DFT results

r2SCAN+rVV10 shifted to the HSE06 gap run on HgC4N2H4Br2 [C2/m] finished: E_onset (direct absorption, α = 1/μm) = 3.43 eV, calculated absorption onset energy minus bandgap = 0.36 eV, E_onset (direct absorption, α = 10/μm) = 3.55 eV, absorption coefficient at 589 nm from direct transitions = 0.00 per μm, limiting efficiency of a 0.5-micrometre-thick solar cell based on the direct absorption spectrum = 1.4 %
r2SCAN shifted to the HSE06 gap run on K2NbOF5 [I4] finished: E_onset (direct absorption, α = 1/μm) = 6.80 eV, calculated absorption onset energy minus bandgap = 0.18 eV, E_onset (direct absorption, α = 10/μm) = 7.50 eV, absorption coefficient at 589 nm from direct transitions = 0.00 per μm, limiting efficiency of a 0.5-micrometre-thick solar cell based on the direct absorption spectrum = 0.0 %
r2SCAN+U shifted to the HSE06 gap run on CoCr2TiO6 [R3] finished: E_onset (direct absorption, α = 1/μm) = 3.67 eV, calculated absorption onset energy minus bandgap = 0.10 eV, E_onset (direct absorption, α = 10/μm) = 3.71 eV, absorption coefficient at 589 nm from direct transitions = 0.00 per μm, limiting efficiency of a 0.5-micrometre-thick solar cell based on the direct absorption spectrum = 0.6 %
r2SCAN+rVV10 shifted to the HSE06 gap run on Cs3RbZn2Cl8 [P-3m1] finished: E_onset (direct absorption, α = 1/μm) = 6.11 eV, calculated absorption onset energy minus bandgap = 0.04 eV, E_onset (direct absorption, α = 10/μm) = 7.03 eV, absorption coefficient at 589 nm from direct transitions = 0.00 per μm, limiting efficiency of a 0.5-micrometre-thick solar cell based on the direct absorption spectrum = 0.0 %